According to LDA, MnP-type WP in No. 62 has an E_f of -0.49 eV/atom.